{"formula": "amorphous 3:2:1 indium-gallium-zinc oxide", "case": "O atom (neighbours Ga at 1.86 Å (which has 4 O), In at 2.13 Å (4 O), In at 2.44 Å (6 O), In at 2.44 Å (6 O); 2.93 Å from the defect) at an O vacancy (charge +1; the missing O was bonded to 3 In and 1 Ga; nearest metals In at 1.9 Å, In at 2.3 Å, In at 2.5 Å, Ga at 2.8 Å and In at 3.8 Å)", "xc": "HSE06 on r2SCAN geometries", "remark": "a learned potential made the glass; it may ionize in a larger cell; this form is never the stable one in HSE06", "net s spin on the atom (in its PAW sphere) [electrons]": 0.006, "net p spin on the atom (in its PAW sphere) [electrons]": 0.058}
{"formula": "a-Ga-Zn-O (cation ratio Ga:Zn = 5:1)", "case": "Ga atom (neighbours O at 1.85, 1.85, 1.86 and 1.87 Å; nearest metal Ga at 2.75 Å; 4.58 Å from the defect) at an O vacancy (charge +1; the missing O was bonded to 3 Ga; nearest metals Ga at 1.7 Å, Ga at 1.7 Å, Ga at 1.9 Å, Ga at 3.2 Å and Zn at 3.3 Å)", "xc": "LAK on r2SCAN geometries", "remark": "a learned potential made the glass; this form is never the stable one in HSE06", "net s spin on the atom (in its PAW sphere) [electrons]": 0.004, "net p spin on the atom (in its PAW sphere) [electrons]": 0.003, "net d spin on the atom (in its PAW sphere) [electrons]": 0.000}